First-principles data

[r2SCAN+rVV10] CaIn8Bi6 (R-3, rhombohedral): mean Bader basin volume (Ca) = 16.6 Å³, mean Bader basin volume (In) = 29.4 Å³, mean Bader basin volume (Bi) = 38.3 Å³
[r2SCAN+rVV10] Y5TeSe5 (C2/m): unscreened plasma energy of free electrons = 4.03 eV, least unscreened plasma energy over polarisations = 3.20 eV, lowest plasmon = 1.83 eV, width of clear window above plasmon = 0.05 eV, sunlight absorbed by an opaque piece = 56 %, daylight through a 10 nm film = 86 %
[DFT-r2SCAN] Ba2AgAu6Si (R-3m, rhombohedral): colour CIELAB (L*) = 76, colour CIELAB (a*) = 3, colour CIELAB (b*) = -3, colour CIELAB (C*) = 4
[DFT-r2SCAN] Sc2RhPtGa4 (Amm2, orthorhombic): mean Bader basin volume (Sc) = 11.4 Å³, mean Bader basin volume (Rh) = 21.5 Å³, mean Bader basin volume (Pt) = 24.1 Å³, mean Bader basin volume (Ga) = 16.3 Å³
[DFT-r2SCAN] W2Ru3Ga (P4/mmm, tetragonal): states at the Fermi level per eV per atom of its element (W 5d) = 0.81, states at the Fermi level per eV per atom of its element (Ru 4d) = 0.78, states at the Fermi level per eV per atom of its element (Ga 4s) = 0.026, states at the Fermi level per eV per atom of its element (Ga 4p) = 0.12
[r2SCAN+rVV10] SeF (P1, triclinic): elastic constant (C24) = -0.8 GPa, elastic constant (C25) = -0.9 GPa, elastic constant (C26) = 0.7 GPa, elastic constant (C34) = 2.0 GPa, elastic constant (C35) = 2.6 GPa, elastic constant (C36) = 0.1 GPa
[DFT-r2SCAN] Pu(BH4)2 (R-3m, rhombohedral): mean Bader charge (Pu) = 1.60 e, mean Bader charge (B) = 1.81 e, mean Bader charge (H) = -0.65 e
[DFT-r2SCAN] Y3Ni7Si4 (C2/m, monoclinic): nearest neighbours (Ni–Si) = 2.29 Å, nearest neighbours (Y–Ni) = 2.83 Å, nearest neighbours (Y–Si) = 2.84 Å
[r2SCAN+rVV10] Cs3Na2TiP3 (Cmce, orthorhombic): nearest neighbours (Ti–P) = 2.40 Å, nearest neighbours (Na–P) = 2.84 Å, nearest neighbours (Cs–P) = 3.50 Å, nearest neighbours (Cs–Na) = 3.53 Å
[r2SCAN+rVV10] RbAg2PSe3S (Cm, monoclinic): distance to the next valence band = 0.76 eV
[DFT-HSE06] K2TlNpF8 (I-4m2, tetragonal): calculated band gap = 1.9 eV
[DFT-r2SCAN] ScSb (Pm-3m, cubic) (remark: elastically unstable): density = 5.84 g/cm³